When gaseous BF3⁻ (doublet, anion of: boron trifluoride) is calculated with ωB97X-D3(BJ) (remark: the ion is at best metastable), the central atom–ligand distance d(B–F) is 1.397 angstrom and the angle between two B–F bonds is 112 deg.
When the TS for the homogeneous vapor-phase exchange of ligands that converts GaF₃ and BH₃ into GaHF₂ and BH₂F (singlet path, step 2 of 2) is calculated with ωB97X-D3(BJ), the r(B–F) for the bond made in the reaction is 1.40 angstrom and the B–F Mayer BO (bond made in the reaction) is 0.89.
We ran B3LYP-D4/C-PCM on the first transition state in the aqueous cleavage of the B-F bond of [B(OH)2F-F]⁻ by water (helped by HF) (3 further explicit waters, etchant at 1 mol/L, dissociative path; at this point: B-F breaks and H transfer) and found that its distance between the central B and the leaving F is 2.004 angstrom and its magnitude of the imaginary wavenumber is 244 cm^-1.
We ran B3LYP-D4/C-PCM on the second transition state in the aqueous cleavage of the B-F bond of [B(OH)F2-F]⁻ by OH⁻ (3 further explicit waters, etchant at 1 mol/L, dissociative path; at this point: B-O forms) (remark: continuum solvation is poor at so high a charge) and found that its distance between the central B and the leaving F is 3.799 angstrom, its magnitude of the imaginary wavenumber is 200 cm^-1, its boron–oxygen separation along the forming bond is 2.012 angstrom and its angle between the forming bond and the leaving-group bond is 38 deg.
When the initial complex of MoO₂F₂ with BH₃ on the gas-phase ligand-exchange pathway to MoH(O)₂F + BH₂F (singlet) is calculated with ωB97X-D3(BJ), the r(B–F) for the bond made in the reaction is 3.30 angstrom and the B–F Mayer BO (bond made in the reaction) is 0.00.
When an intermediate in the gas-phase formation of WH(O)F₃ and BH₂F from WOF₄ and BH₃ via ligand exchange (singlet, with both the old and the new bonds) is calculated with ωB97X-V, the r(B–F) for the bond made in the reaction is 1.47 angstrom and the B–F Mayer BO (bond made in the reaction) is 0.73.
We ran B3LYP-D4/C-PCM on the first transition state in the aqueous cleavage of the B-F bond of [B(OH)2F-F]⁻ by OH⁻ (3 further explicit waters, etchant at 1 mol/L, dissociative path; at this point: B-F breaks) (remark: continuum solvation is poor at so high a charge) and found that its distance between the central B and the leaving F is 1.970 angstrom and its magnitude of the imaginary wavenumber is 256 cm^-1.
When gaseous BF3(py) (py: pyridine) is calculated with PBE0-D3(BJ), the d_B-F (central atom-ligand bond) is 1.372 angstrom, the d_B-N (central atom-ligand bond) is 1.656 angstrom, the IAO atomic charge at the B center is 0.87 e and the Q_Bader of the central B is 2.45 e.
We ran ωB97X-D3(BJ) on gaseous BF(OH2)⁺ (doublet, cation of: aquafluoroboron) and found that its B–F distance is 1.274 angstrom, its B–O distance is 1.474 angstrom and its F–B–O angle is 115 deg.
When the product complex of the gas-phase ligand exchange GaF3 + BH3 → GaHF2 + BH2F (singlet) is calculated with ωB97X-D3(BJ), the r(B–F) for the bond made in the reaction is 1.54 angstrom and the B–F Mayer BO (bond made in the reaction) is 0.64.
When gaseous BFBr⁺ (singlet, cation of: bromofluoroboron) is calculated with ωB97X-D3(BJ), the B–F distance is 1.237 angstrom, the B–Br distance is 1.757 angstrom and the Br–B–F angle is 180 deg.
When gaseous BF2(NH3)⁺ (singlet, cation of: amminedifluoroboron) is calculated with ωB97X-D3(BJ) (remark: a structure keeps a stray imaginary mode), the central atom–ligand distance d(B–F) is 1.291 angstrom, the B–N distance is 1.560 angstrom, the angle between two B–F bonds is 128 deg and the F–B–N angle is 116 deg.
We ran ωB97X-D3(BJ) on gaseous BF2(NH2) (name: aminodifluoroborane) and found that its central atom–ligand distance d(B–F) is 1.337 angstrom, its B–N distance is 1.398 angstrom, its angle between two B–F bonds is 118 deg and its F–B–N angle is 121 deg.
When an intermediate in the gas-phase formation of TaClF₄ and BCl₂F from TaF₅ and BCl₃ via ligand exchange (singlet, with both the old and the new bonds) is calculated with ωB97X-D3(BJ), the r(B–F) for the bond made in the reaction is 1.47 angstrom and the B–F Mayer BO (bond made in the reaction) is 0.76.
When gaseous BF(OH)⁺ (singlet, cation of: fluoro(hydroxo)boron) is calculated with ωB97X-D3(BJ), the B–F distance is 1.243 angstrom, the B–O distance is 1.242 angstrom and the F–B–O angle is 175 deg.
When the ligand-exchange pathway from RhF₆ + BH₃ to RhHF₅ + BH₂F in the gas phase is calculated with ωB97X-D3(BJ), the d(B–F) of the new bond in the second product is 1.32 angstrom, the Mayer bond order (MBO) of the newly formed B–F bond in the second product is 1.21 and the q_Hirshfeld(B) in product 2 is 0.26 e.